| crystal | case | theory | remark | result |
|---|---|---|---|---|
| amorphous Ga-Zn oxide (Ga:Zn = 2:1) | O atom (neighbours Ga at 1.82 Å (which has 4 O), Ga at 1.97 Å (5 O), Ga at 2.11 Å (5 O), Ga at 2.24 Å (5 O)), defect-free, quenched sample 5, 1 eV broadening, energy scale calibrated to ZnO's measured peak | LAK with a full core hole on r²SCAN geometries | such values missed their lab check; a learned potential made the glass | oxygen K-edge XAS onset (0.25 Mb cross-section threshold) 532.33 eV; center of gravity of the O K-edge absorption from 528 to 548 eV 538.95 eV; photon energy of the 1st of 3 absorption maxima at the oxygen K edge 535.4 eV; energy position of oxygen K-edge XANES peak 2 of 3 539.0 eV; O K-edge photoabsorption peak location (no. 3 of 3) 547.1 eV |
| amorphous InGaZnO_x (In/Ga/Zn molar ratio 3/2/1) | O atom (neighbours Ga at 2.00 Å (which has 6 O), Zn at 2.02 Å (4 O), In at 2.19 Å (5 O), In at 2.35 Å (5 O)), defect-free, quenched sample 2, 1 eV broadening, energy scale calibrated to ZnO's measured peak | LAK with a full core hole on r²SCAN geometries | such values missed their lab check; a learned potential made the glass | oxygen K-edge XAS onset (0.25 Mb cross-section threshold) 531.24 eV; center of gravity of the O K-edge absorption from 528 to 548 eV 538.26 eV; photon energy of the 1st of 3 absorption maxima at the oxygen K edge 532.4 eV; energy position of oxygen K-edge XANES peak 2 of 3 534.7 eV; O K-edge photoabsorption peak location (no. 3 of 3) 539.6 eV |
| indium zinc oxide (amorphous, 1 In per 2 Zn) | O atom (neighbours Zn at 1.93 Å (which has 4 O), Zn at 1.98 Å (4 O), Zn at 2.05 Å (4 O), In at 2.23 Å (6 O)), defect-free, quenched sample 4, 1 eV broadening, energy scale calibrated to ZnO's measured peak | r²SCAN with half a core hole | such values missed their lab check; a learned potential made the glass | oxygen K-edge XAS onset (0.25 Mb cross-section threshold) 531.83 eV; center of gravity of the O K-edge absorption from 528 to 548 eV 538.62 eV; photon energy of the 1st of 2 absorption maxima at the oxygen K edge 536.1 eV; energy position of oxygen K-edge XANES peak 2 of 2 544.9 eV |
| amorphous InGaZnO_x (In/Ga/Zn molar ratio 2/1/3) | O atom (neighbours Zn at 1.94 Å (which has 4 O), In at 2.10 Å (6 O), In at 2.13 Å (6 O), In at 2.32 Å (6 O)), defect-free, quenched sample 1, 1 eV broadening, energy scale calibrated to ZnO's measured peak | r²SCAN with a full core hole | such values missed their lab check; a learned potential made the glass | oxygen K-edge XAS onset (0.25 Mb cross-section threshold) 531.98 eV; center of gravity of the O K-edge absorption from 528 to 548 eV 538.47 eV; photon energy of the 1st of 3 absorption maxima at the oxygen K edge 533.5 eV; energy position of oxygen K-edge XANES peak 2 of 3 539.2 eV; O K-edge photoabsorption peak location (no. 3 of 3) 544.8 eV |
| gallium zinc oxide (amorphous, 1 Ga per 5 Zn) | mean spectrum of 8 random O atoms, defect-free, quenched sample 2, 1 eV broadening, energy scale calibrated to ZnO's measured peak | r²SCAN with half a core hole | such values missed their lab check; a learned potential made the glass | oxygen K-edge XAS onset (0.25 Mb cross-section threshold) 532.00 eV; center of gravity of the O K-edge absorption from 528 to 548 eV 538.93 eV; photon energy of the 1st of 2 absorption maxima at the oxygen K edge 535.2 eV; energy position of oxygen K-edge XANES peak 2 of 2 537.1 eV |
| gallium zinc oxide (amorphous, 1 Ga per 1 Zn) | O atom (neighbours Zn at 1.90 Å (which has 5 O), Zn at 1.94 Å (4 O), Zn at 1.95 Å (4 O)), defect-free, quenched sample 5, 1 eV broadening, energy scale calibrated to ZnO's measured peak | r²SCAN with a full core hole | such values missed their lab check; a learned potential made the glass | oxygen K-edge XAS onset (0.25 Mb cross-section threshold) 531.66 eV; center of gravity of the O K-edge absorption from 528 to 548 eV 538.44 eV; photon energy of the 1st of 3 absorption maxima at the oxygen K edge 534.7 eV; energy position of oxygen K-edge XANES peak 2 of 3 537.5 eV; O K-edge photoabsorption peak location (no. 3 of 3) 540.4 eV |
| indium gallium oxide (amorphous, 1 In per 5 Ga) | O atom (neighbours Ga at 1.82 Å (which has 4 O), Ga at 1.89 Å (4 O), Ga at 2.12 Å (5 O); 2.59 Å from the defect) at an O vacancy (charge 0; the missing O was bonded to 3 Ga; nearest metals Ga at 1.4 Å, Ga at 1.7 Å, Ga at 2.1 Å, Ga at 3.1 Å and Ga at 3.6 Å), 1 eV broadening, energy scale calibrated to ZnO's measured peak | r²SCAN with half a core hole | such values missed their lab check; a learned potential made the glass | oxygen K-edge XAS onset (0.25 Mb cross-section threshold) 531.11 eV; center of gravity of the O K-edge absorption from 528 to 548 eV 539.31 eV; photon energy of the 1st of 3 absorption maxima at the oxygen K edge 531.7 eV; energy position of oxygen K-edge XANES peak 2 of 3 534.9 eV; O K-edge photoabsorption peak location (no. 3 of 3) 541.9 eV |
| amorphous InGaZnO_x (In/Ga/Zn molar ratio 1/4/1) | O atom (neighbours Ga at 1.81 Å (which has 4 O), Ga at 1.85 Å (4 O), Zn at 1.99 Å (5 O)), defect-free, quenched sample 1, 1 eV broadening, energy scale calibrated to ZnO's measured peak | r²SCAN with a full core hole | such values missed their lab check; a learned potential made the glass | oxygen K-edge XAS onset (0.25 Mb cross-section threshold) 532.72 eV; center of gravity of the O K-edge absorption from 528 to 548 eV 538.60 eV; photon energy of the 1st of 3 absorption maxima at the oxygen K edge 534.6 eV; energy position of oxygen K-edge XANES peak 2 of 3 536.8 eV; O K-edge photoabsorption peak location (no. 3 of 3) 542.6 eV |
| underdense amorphous InGaZnO4 of density 4.75 g/cm³ | O atom (neighbours Zn at 1.84 Å (which has 3 O), Ga at 1.86 Å (4 O), Zn at 2.00 Å (4 O)), defect-free, quenched sample 8, 1 eV broadening, energy scale calibrated to ZnO's measured peak | LAK with a full core hole on r²SCAN geometries | such values missed their lab check; a learned potential made the glass | oxygen K-edge XAS onset (0.25 Mb cross-section threshold) 531.80 eV; center of gravity of the O K-edge absorption from 528 to 548 eV 538.38 eV; photon energy of the 1st of 4 absorption maxima at the oxygen K edge 534.5 eV; energy position of oxygen K-edge XANES peak 2 of 4 538.8 eV; O K-edge photoabsorption peak location (no. 3 of 4) 542.4 eV; energy position of peak 4 of 4 in the O K-edge X-ray absorption near-edge structure 546.8 eV |
| amorphous In-Zn oxide (In:Zn = 1:5) | O atom (of a hydroxyl; neighbours Zn at 2.02 Å (which has 4 O), Zn at 2.04 Å (4 O), Zn at 2.20 Å (5 O); H at 0.972 Å; 0.97 Å from the defect) at interstitial H (charge +1; as a hydroxyl; nearest metals Zn at 2.4 Å, Zn at 2.4 Å, Zn at 2.6 Å, Zn at 2.7 Å and Zn at 2.7 Å), 1 eV broadening, energy scale calibrated to ZnO's measured peak | LAK with a full core hole on r²SCAN geometries | such values missed their lab check; a learned potential made the glass | oxygen K-edge XAS onset (0.25 Mb cross-section threshold) 533.63 eV; center of gravity of the O K-edge absorption from 528 to 548 eV 539.11 eV; photon energy hν of the single maximum in the O K-edge photoabsorption cross-section 536.3 eV |
| amorphous In-Ga-Zn oxide (In:Ga:Zn = 1:3:2) | O atom (of a hydroxyl; neighbours Ga at 1.87 Å (which has 4 O), In at 2.20 Å (5 O); H at 0.975 Å; 0.97 Å from the defect) at interstitial H (charge +1; as a hydroxyl; nearest metals Ga at 2.4 Å, In at 2.6 Å, Ga at 2.7 Å, Zn at 2.9 Å and Ga at 3.2 Å), 1 eV broadening, energy scale calibrated to ZnO's measured peak | LAK with a full core hole on r²SCAN geometries | such values missed their lab check; a learned potential made the glass | oxygen K-edge XAS onset (0.25 Mb cross-section threshold) 533.83 eV; center of gravity of the O K-edge absorption from 528 to 548 eV 539.44 eV; photon energy of the 1st of 3 absorption maxima at the oxygen K edge 536.7 eV; energy position of oxygen K-edge XANES peak 2 of 3 539.8 eV; O K-edge photoabsorption peak location (no. 3 of 3) 546.4 eV |
| amorphous InGaZnO_x (In/Ga/Zn molar ratio 3/1/1) | O atom (neighbours Ga at 1.86 Å (which has 4 O), In at 2.03 Å (4 O), Zn at 2.07 Å (4 O); 2.88 Å from the defect) at an O vacancy (charge +2; the missing O was bonded to 4 In; nearest metals In at 2.2 Å, In at 2.5 Å, In at 2.6 Å, In at 2.7 Å and In at 3.1 Å), 1 eV broadening, energy scale calibrated to ZnO's measured peak | r²SCAN with a full core hole | such values missed their lab check; a learned potential made the glass | oxygen K-edge XAS onset (0.25 Mb cross-section threshold) 530.79 eV; center of gravity of the O K-edge absorption from 528 to 548 eV 538.43 eV; photon energy of the 1st of 4 absorption maxima at the oxygen K edge 531.0 eV; energy position of oxygen K-edge XANES peak 2 of 4 535.4 eV; O K-edge photoabsorption peak location (no. 3 of 4) 538.8 eV; energy position of peak 4 of 4 in the O K-edge X-ray absorption near-edge structure 541.5 eV |
| gallium zinc oxide (amorphous, 5 Ga per 1 Zn) | O atom (neighbours Ga at 1.84 Å (which has 4 O), Ga at 1.85 Å (4 O), Ga at 2.02 Å (4 O)), defect-free, quenched sample 5, 1 eV broadening, energy scale calibrated to ZnO's measured peak | LAK with a full core hole on r²SCAN geometries | such values missed their lab check; a learned potential made the glass | oxygen K-edge XAS onset (0.25 Mb cross-section threshold) 532.56 eV; center of gravity of the O K-edge absorption from 528 to 548 eV 538.69 eV; photon energy of the 1st of 3 absorption maxima at the oxygen K edge 534.0 eV; energy position of oxygen K-edge XANES peak 2 of 3 536.8 eV; O K-edge photoabsorption peak location (no. 3 of 3) 538.9 eV |
| indium gallium oxide (amorphous, 1 In per 1 Ga) | O atom (neighbours Ga at 1.90 Å (which has 5 O), Ga at 2.00 Å (5 O), In at 2.08 Å (6 O), In at 2.20 Å (6 O)), defect-free, quenched sample 6, 1 eV broadening, energy scale calibrated to ZnO's measured peak | r²SCAN with a full core hole | such values missed their lab check; a learned potential made the glass | oxygen K-edge XAS onset (0.25 Mb cross-section threshold) 532.55 eV; center of gravity of the O K-edge absorption from 528 to 548 eV 539.05 eV; photon energy of the 1st of 2 absorption maxima at the oxygen K edge 534.5 eV; energy position of oxygen K-edge XANES peak 2 of 2 541.3 eV |
| indium zinc oxide (amorphous, 2 In per 1 Zn) | O atom (neighbours In at 2.08 Å (which has 5 O), In at 2.15 Å (6 O), In at 2.19 Å (6 O), In at 2.23 Å (6 O)), defect-free, quenched sample 4, 1 eV broadening, energy scale calibrated to ZnO's measured peak | r²SCAN with a full core hole | such values missed their lab check; a learned potential made the glass | oxygen K-edge XAS onset (0.25 Mb cross-section threshold) 531.91 eV; center of gravity of the O K-edge absorption from 528 to 548 eV 538.45 eV; photon energy of the 1st of 2 absorption maxima at the oxygen K edge 533.8 eV; energy position of oxygen K-edge XANES peak 2 of 2 538.0 eV |
| indium gallium oxide (amorphous, 3 In per 1 Ga) | O atom (neighbours In at 2.04 Å (which has 5 O), In at 2.12 Å (6 O), In at 2.21 Å (6 O)), defect-free, quenched sample 8, 1 eV broadening, energy scale calibrated to ZnO's measured peak | r²SCAN with half a core hole | such values missed their lab check; a learned potential made the glass | oxygen K-edge XAS onset (0.25 Mb cross-section threshold) 530.85 eV; center of gravity of the O K-edge absorption from 528 to 548 eV 538.45 eV; photon energy of the 1st of 3 absorption maxima at the oxygen K edge 532.8 eV; energy position of oxygen K-edge XANES peak 2 of 3 537.7 eV; O K-edge photoabsorption peak location (no. 3 of 3) 545.2 eV |